DFT results

monoclinic Sr2AgGa (space group P21/m), barium replacing strontium (Ba_Sr) (next to 4 Ag and 3 Ga), 1 in every 16 substituted by HSE06 -> substitution energy E_sub 0.03 eV
(110)-oriented MnP-type IrSi surface (space group Pnma), 9.8 Å thin film by HSE06 -> computed electronic band gap 0.00 eV
wolframite-type NiMoO4, calcium replacing molybdenum (Ca_Mo), 1 in every 4 substituted by r2SCAN+rVV10 (remark: not the ground state) -> total magnetization of the cell 4 Bohr magnetons, largest single-site spin moment (m_max) 0.983 Bohr magnetons
monoclinic Zn3Sb2O6 (space group P21/c) by PBEsol -> mass per unit volume 5.151 g/cm3, ⟨d_NN⟩ 1.943 angstrom, unit-cell edge length a 8.284 angstrom, b 5.338 angstrom, lattice constant c 15.78 angstrom, β angle of the conventional unit cell 98.10 deg
monoclinic SbVS4 (space group C2/m), two-dimensional crystal, 2-layer slab by r2SCAN+rVV10 -> near-Fermi-level density of states (DOS, window half-width ≈ 0.2 eV) 0.313 states/eV per atom, spin polarization P close to the Fermi level 78.44 %, largest single-site spin moment (m_max) 1.597 Bohr magnetons
(001)-oriented monoclinic Sc2NO surface (space group C2/c), 6.7 Å thin film by HSE06 -> work function φ 1.79 eV
CaRh3O4 (space group Pm-3n), N substituting for O, 1 in 16 by PBEsol+DMFT -> max. long-lived d moment (PM state) 0.237 Bohr magnetons, max. instantaneous d moment 1.318 Bohr magnetons
(001)-oriented tetragonal MoNi2 surface (space group I4/mmm), 10.7 Å thin film by r2SCAN+rVV10 -> work function φ 4.26 eV